Simulation summary

Within ωB97M(2)//PBE0-D3(BJ), the gas-phase reaction Si2H6 + NH3 → SiH2(SiH3)(NH2) + H2 (remark: not checked against measurements; the barrier from the reactants' complex may be much higher) is found to have a single-step enthalpy of the transition state relative to separated reactants at 298 K of 167.9 kJ/mol. The etch step (*Si)GeCl3 + Cl(g) → *Si• + GeCl4(g) (Cl• breaking the last Ge-Si back bond, from the Ge side; once the site has reacted with 2 Cl2; Ge in place of the reacting Si atom) on Si(100)-(2×1), with one Cl on each dimer atom (1.18 nm² cell) was studied in r²SCAN+rVV10 (remark: not checked against measurements; includes the strain of a crowded layer; its electronic state is in doubt), where its energy to desorb the gaseous product equals 0.33 eV. gaseous Ge(NMe2)3⁺ (cation of: tris(dimethylamido)germanium) was studied in ωB97M-V//ωB97X-D3(BJ), where its 2S+1 (ground state) equals 1. the dissociation step *CHOH → *CH + *OH on the (110) facet of CoSi₂ terminated by both Co and Si was studied in optB88-vdW//rev-vdW-DF2 (remark: not checked against measurements), where its ΔrE for separately adsorbed species equals -1.31 eV. the gas-phase reaction RhCp(C2Me2)(CO) → RhCp(CO) + butyne (C2Me2: 2-butyne, butyne: 2-butyne) was studied in PBE0-D3(BJ), where its shortest Rh-C bond length to the leaving ligand in the reactant equals 2.102 Å, its longest Rh-C(leaving ligand) distance in the reactant geometry equals 2.108 Å, its total Wiberg-Mayer bond order to the leaving ligand equals 0.95, its net charge on the dissociating ligand in the undissociated reactant from Bader analysis equals -0.07 e and its electronic dissociation energy to frozen fragments equals 263 kJ/mol. Within r2SCAN, polar orthorhombic (Pca21) ZrO2 with Mg on 3.12% of the cation sites and compensating vacancies on 1.56% of the O sites (clamped to the polar phase's (001) plane at -1% biaxial strain, in its own lowest orientation, one quasi-random Zr31MgO63 cell) (remark: not checked against measurements) is found to have a ΔE relative to the polar Pca2_1 film of 0.0 meV per formula unit. Within B2GP-PLYP-D3(BJ)//ωB97X-D3(BJ), dissociative electron attachment to gas-phase TiOBr₂ yielding TiOBr⁻ + Br (remark: not checked against measurements) is found to have a thermochemical threshold at 0 K of 2.59 eV. Within r2SCAN, the Hᵢ-Hᵢ associate in 2H-tungsten disulphide (2H polytype, at the measured lattice, charge 0, C2h symmetry, local vibrational mode: the highest of 5, mainly a stretch of H-H) is found to have a ν_anh(0→1) of the uncoupled mode of 3858 cm⁻¹, a ν_anh(0→2) of 7410 cm⁻¹, an anharmonic fundamental ν01 of the doubly deuterated isotopologue (both H → D) of 2791 cm⁻¹, a frequency ratio r = ω_H/ωD including anharmonicity of 1.382 and a relative anharmonic shift from the harmonic wavenumber of -7.0 %. aqueous [Ni(SO4)2(H2O)4]²⁻ (octahedral, triplet, ligand bound by 2 sulfuryl O; ligand, in any protonation state: sulfate) was studied in B3LYP-D4/C-PCM with 12 explicit outer waters (remark: a structure keeps a stray imaginary mode), where its mean bond length from Ni to the ligand's sulfuryl O equals 2.089 Å, its average Ni–O distance to the coordinated water molecules equals 2.103 Å, its number of hydrogen bonds donated to outer-sphere water molecules equals 3 and its number of H-bonds accepted by the solute from the outer waters equals 11. SiCl2CH3 adsorbed on Si-terminated ZrSi2(021) (axes c < a < b) was studied in r²SCAN+rVV10//rev-vdW-DF2 (remark: the same calculation in rev-vdW-DF2 missed its lab check), where its ΔEf [CH₄(g)/SiH₄(g)/HCl(g)/H₂(g) reference] equals -2.77 eV. Within HSE06 ΔSCF on r²SCAN geometries, a Zn atom (neighbours O at 1.87, 1.88 and 1.92 Å; nearest metal In at 3.02 Å; 2.2 Å from the defect) at an O vacancy (charge +2; the missing O was bonded to 1 In, 1 Ga and 1 Zn; nearest metals In at 2.2 Å, Zn at 2.2 Å, Ga at 2.8 Å, Zn at 3.1 Å and In at 3.5 Å) in a-InGaZnO₄ at a low density of 5.24 g/cm³ (remark: not checked against measurements; a learned potential made the glass; includes a lasting rearrangement of the glass; without the cell's charged background, about 0.2 eV higher per unit of positive charge) is found to have a Zn 2p core-level shift (CLS) from the mean Zn binding energy in the pristine film of 0.82 eV. An inhibitor layer of butyl(dimethylamino)dimethylsilane (bound by SiMe2(nBu)(NMe2) → SiC8H20N* + ½ H2) on clean ruthenium (0001) surface (1.57 nm² cell) was studied in r²SCAN+rVV10 (remark: this method missed its lab check on layers' densities and losses), where its saturated surface coverage, with filling stopped when sites run out or the energy gain per further molecule is more than 1.4 eV below that of the first equals 1.9 molecules per nm². the MnCl₂ (101̄4) surface (1.58 nm² cell) was studied in HSE06-D3(BJ)//r²SCAN+rVV10, where its valence band maximum of the slab relative to vacuum equals -7.09 eV and its conduction band edge position of the slab vs. vacuum equals -2.89 eV. An O atom (neighbours Ga at 1.84 Å (which has 4 O), Ga at 1.95 Å (5 O), Ga at 1.99 Å (6 O)) in amorphous Ga2O3 (defect-free, quenched sample 1) was studied in HSE06 ΔSCF on r²SCAN geometries (remark: not checked against measurements; a learned potential made the glass), where its O 1s core-level shift (CLS) from the mean O binding energy in the pristine film equals -0.36 eV. Within LC-ωPBE-D3(BJ)/SMD//B3LYP-D4 with no outer waters, the aqueous equilibrium [CoF3(H2O)2]⁻ + F⁻ ⇌ [CoF4]²⁻ + 2 H2O (remark: the same calculation in ωB97M-V/SMD missed its lab check; the method's mean absolute error on like measurements is 8.8 log units) is found to have a log₁₀ K_bind (25 °C) of 11.0. Ge-Ti co-doped m-Hf₀.₅Zr₀.₅O₂ (P21/c), 6.25 cat% Ge and 6.25 cat% Ti (stress-free, one quasi-random Hf14Zr14Ge2Ti2O64 cell) was studied in r²SCAN+rVV10, where its mean BEC of Ge equals 4.42 e, its mean BEC of Hf equals 5.18 e, its mean BEC of Zr equals 5.28 e, its mean BEC of Ti equals 5.30 e and its mean BEC of O equals -2.59 e. the third intermediate in the aqueous cleavage of the Si-O bond of SiF-O at a corner of the cage Si4O6, whose other corners bear H (a cluster model of SiO2) by acid hydrolysis with H3O⁺ (3 further explicit waters, etchant at 1 mol/L, associative path; at this point: adduct) was studied in ωB97M-V/SMD//B3LYP-D4, where its WBI(Si–O_leaving) equals 0.39, its central Si atomic charge (IAO) equals 1.89 e and its q_IAO(leaving O) equals -0.83 e. HfO₂:Sn (Pca2₁, Sn on 12.5% of cation sites) (stress-free, one quasi-random Hf28Sn4O64 cell) was studied in LDA (remark: not checked against measurements), where its bulk modulus (Voigt–Reuss–Hill average) equals 220 GPa and its arithmetic mean of the Voigt and Reuss shear moduli equals 115 GPa. Within r2SCAN, an O atom (bonded to 2 In and 1 Ga at 1.85 to 2.12 Å) in indium gallium oxide (amorphous, 3 In per 1 Ga) (defect-free, quenched sample 2) (remark: such values missed their lab check; a learned potential made the glass) is found to have a C_Q(¹⁷O) of 4.51 MHz and an asymmetry parameter η of the electric field gradient tensor of 0.10. Within scalar-relativistic r²SCAN, a single gas-phase pair of neutral Ne and Nb atoms (lowest electronic state found) is found to have an ε_HOMO(R = 0.5 Å) of -2.75 eV, an ε_HOMO(R = 0.6 Å) of -3.24 eV, an ε_HOMO(R = 0.7 Å) of -3.51 eV, an ε_HOMO(R = 0.8 Å) of -3.27 eV, an ε_HOMO(R = 0.9 Å) of -3.99 eV and an ε_HOMO(R = 1 Å) of -3.97 eV. Re on Al's site in wurtzite AlN (space group P63mc) (charge 0, atom: N with 4 Al at 1.91 to 1.95 Å and 1 Re at 2.58 Å, 2.6 Å from the defect) was studied in r2SCAN, where its ground-state Bader charge of N equals -2.36 e and its Δq_Bader(N) relative to the pristine bulk equals 0.04 e. Within r²SCAN+rVV10, wurtzite AlN with Sc on 25% of the cation sites, with the dopants filling adjacent basal planes in turn (stress-free, Al36Sc12N48 cell, single domain) is found to have a second-order elastic constant C11 of 336 GPa, a second-order elastic constant C12 of 123 GPa, a second-order elastic constant C13 of 119 GPa, a second-order elastic constant C33 of 311 GPa and a second-order elastic constant C44 of 65 GPa. SrCu2Ga (space group R-3m) was studied in RPBE + Boltzmann transport with electron-phonon scattering (remark: the same calculation in r2SCAN missed its lab check), where its phonon-limited electrical resistivity along a at 295 K equals 11.7 μΩ cm, its phonon-limited electrical resistivity along c at 295 K equals 77.0 μΩ cm, its phonon-limited electrical resistivity at 295 K from the direction-averaged conductivity equals 16.3 μΩ cm and its λ_mfp at 295 K, from ρλ/ρe-ph equals 6.66 nm. SiH3(NMe2) adsorbed on bare β-Mo2N(001) (coverage 0.69 per nm², intact) was studied in rev-vdW-DF2 (remark: the same calculation in r2SCAN+rVV10 missed its lab check; partly dissociated, with a bond stretched by over 18%; the surface is metastable, as it has a lower form; at best metastable, as a reacted form is lower in r2SCAN+rVV10), where its electronic adsorption energy ΔE_ads, exothermic negative equals -3.15 eV. Within HSE06, an adatom of Bi on free-standing monolayer 2H-MoS2 (remark: such sites, shapes and spins missed their lab check) is found to have a N_↑ − N_↓ (q = +1) of 2 μB, a nearest-neighbour Bi–S distance in charge state +1 of 2.59 Å, a Bi height above the top atomic layer in charge state +1 of 2.55 Å, an atomic charge of Bi by Bader partitioning, total charge +1 of 0.68 e, a N_↑ − N_↓ (q = 0) of 3 μB and a N_↑ − N_↓ (q = -1) of 0.0 μB. Within transition-state theory on ωB97M-V//r²SCAN+rVV10, the reaction O-H* + MoO2Cl2 → O-MoO2Cl* + HCl at a full inhibitor layer of butanal (bound by butanal + H* → C4H9O*; 3.0 per nm²) on hydroxylated (1̄11) surface of monoclinic ZrO₂, with 4.5 bridging OH groups per nm² (1.33 nm² cell, gas at 10 Pa) (remark: not checked against measurements; a lower path may exist; from a constrained structure, not a true saddle; the top may be a constrained point on the way into the layer; with estimated vibrations) is found to have a lg(k/s⁻¹) for the reaction starting from the adsorbed state, 400 °C of 5.2. Within DD-PBE0 on HSE06 geometries, the Fe_Ga-Vac_N associate in wurtzite gallium(III) nitride (charge 0, spin 2, about Cs symmetry, nucleus: Ga with 4 N at 1.95 Å, 3.22 Å from the atom with the most spin) is found to have a ⁶⁹Ga quadrupole coupling constant of -3.37 MHz and a net spin within the atom's Voronoi cell of 0.008 electrons. Within PBEsol on r²SCAN geometries, an additional sodium atom in the amorphous Zn₂SiO₄ matrix (charge +1, Fermi level at mid-gap, mean over cells' lowest sites) (remark: not checked against measurements; a learned potential made the glass; the glass settled further in some cells) is found to have a formation energy in the Na-rich limit (bulk Na reference) of -2.90 eV and a formation energy with μ_Na set to the energy of an isolated Na atom of -4.06 eV. interstitial H in amorphous In-Zn-O with an In/Zn atomic ratio of 1/5 (150-atom sample no. 2, Fermi level at the conduction band minimum, against ½H2) was studied in r2SCAN (remark: a learned potential made the glass; the activation energy is too high, to judge by measurements), where its ΔEf(min) + ΔEm(long-range) for charge state +1 equals -0.18 eV. Within RPBE ΔSCF on r²SCAN+rVV10 geometries, a C atom (in C5H5; bonded to H and 2 C, and to Ti of the surface; one of 2 alike) of the adsorbed product of the step RuCp2 → Ru(C5H5)* + C5H5* on pristine TiN (100) facet (coverage 0.86 per nm²) (remark: not checked against measurements; the product may have lower forms) is found to have an EB(C 1s) + Φ(adsorbate-free surface) − EB(C 1s, C bonded to H, 2 C and Ru in RuCp2 gas) of -3.04 eV. gaseous ReOF4⁺ (cation of: tetrafluorooxorhenium) was studied in ωB97M-V//ωB97X-D3(BJ), where its 2S+1 (ground state) equals 1. An O atom (bonded to 3 In and 1 Ga at 1.88 to 2.32 Å) in amorphous multicomponent oxide with In, Ga and Zn cations in a mole ratio of 2:2:1 (defect-free, quenched sample 4) was studied in LAK on r²SCAN geometries (remark: such values missed their lab check; a learned potential made the glass; the sign means little, as η is near 1), where its C_Q(¹⁷O) equals 3.15 MHz.